{"formula": "rhombohedral Na₂Li₂SrP₂", "sg": "R3̄m", "xc": "DD-RSH-CAM+SOC", "calculated Eg (direct) [eV]": 2.098}
{"formula": "monoclinic ordered Cs₀.₅Rb₀.₅InCl₃", "sg": "Cm", "xc": "HSE06", "calculated energy band gap [eV]": 4.22}
{"formula": "tetragonal TiPd₅Zn", "sg": "P4/mmm", "xc": "PET-OMat-S (machine-learned potential)", "remark": "without LO-TO splitting", "highest Γ-point phonon frequency [cm-1]": 231}
{"formula": "tetragonal NbIr₂", "sg": "I4/mmm", "xc": "HSE06", "calculated energy band gap [eV]": 0.00}
{"formula": "tetragonal CdSb₂", "sg": "I4₁22", "xc": "TASK", "calculated Eg (direct) [eV]": 0.788}
{"formula": "rhombohedral LuGa₂AlO₆", "sg": "R3̄", "xc": "PBEsol", "ε(0)": 16.5}
{"formula": "PtSSe", "sg": "C2/m", "case": "+2.4% biaxial strain in the (100) plane, other dimensions held", "xc": "r2SCAN+D3(BJ)", "E_strain [meV/atom]": 15.66, "average in-plane stress (tensile positive) [GPa]": 4.719}
{"formula": "orthorhombic NbPd₂", "sg": "Cmcm", "case": "on the lattice of NbNi2", "xc": "r2SCAN", "D(E) averaged from about 0.2 eV below to about 0.2 eV above EF [states/eV per atom]": 0.673, "directionally averaged bare plasma frequency [eV]": 5.056, "direction-averaged ρλ [10⁻¹⁶ Ω m²]": 9.346}
{"formula": "orthorhombic ordered Hg₀.₅Cd₀.₅Se", "sg": "Pmc2₁", "xc": "AM05", "formation energy [eV/atom]": -0.43}
{"formula": "Na3Ca3P2Sb", "sg": "P-62m", "xc": "PET-OMat-S (machine-learned potential)", "cell volume per atom [Å3/atom]": 25.0}
{"formula": "tetragonal BaAg₂P₂", "sg": "I4/mmm", "xc": "r2SCAN", "ρ [g/cm³]": 6.445, "average nearest-neighbor distance ⟨dNN⟩ [Å]": 2.675, "unit-cell parameter a [Å]": 4.526, "c-axis lattice parameter [Å]": 10.44, "⟨d⟩ from the Ag site to its 4 NNs [Å]": 2.694}
{"formula": "YSc2Ni3", "sg": "P4/mmm", "xc": "PET-OMat-S (machine-learned potential)", "elastic tensor component C44 [GPa]": 34.38, "Poisson's ratio νH in the Hill approximation": 0.333, "polycrystalline longitudinal elastic wave velocity vl [km/s]": 4.999, "isotropic aggregate VS [km/s]": 2.503, "Debye temperature from elastic wave velocities [K]": 325.4}
{"formula": "tetragonal NaLiTe", "sg": "P4/nmm", "xc": "PBEsol", "bulk modulus K [GPa]": 25}
{"formula": "tetragonal SrMg₂La", "sg": "P4/mmm", "xc": "r2SCAN", "out-of-plane (c-axis) ρλ product [10⁻¹⁶ Ω m²]": 32.70}
{"formula": "tetragonal Pb₄CdS₃Se₂", "sg": "I4mm", "xc": "HISS", "lowest optical phonon frequency at Γ (imaginary shown as negative) [cm-1]": -49.72}
{"formula": "tetragonal BaSc₂O₂", "sg": "I4/mmm", "xc": "HISS", "lowest optical phonon frequency at Γ (imaginary shown as negative) [cm-1]": 48.89}
{"formula": "W2RuPt", "sg": "I4/mmm", "xc": "HSE06", "formation energy [eV/atom]": -0.20}
{"formula": "orthorhombic Zr₂CN", "sg": "Pmma", "xc": "r2SCAN", "resistivity ρ at 300 K [uOhm cm]": 43.0}
{"formula": "tetragonal Mg₂Y", "sg": "I4/mmm", "xc": "LDA", "remark": "without LO-TO splitting", "highest Γ-point phonon frequency [cm-1]": 232}
{"formula": "monoclinic BaPbHgO₂Br₂", "sg": "Cm", "xc": "PBEsol", "bulk modulus K [GPa]": 35}
{"formula": "orthorhombic Ti₂Al₃", "sg": "Fdd2", "xc": "PBEsol", "Debye temperature from elastic wave velocities [K]": 602.3}
{"formula": "tetragonal TiPtAu", "sg": "I4mm", "xc": "PBEsol", "cell volume per atom [Å3/atom]": 15.8}
{"formula": "trigonal MgCd₅S₆", "sg": "P3m1", "xc": "HSE06", "calculated Eg (direct) [eV]": 2.388}
{"formula": "orthorhombic ordered YSc₀.₅In₀.₅N₂", "sg": "Cmmm", "xc": "r2SCAN", "maximum distance from Y to its first-shell neighbors [Å]": 2.381}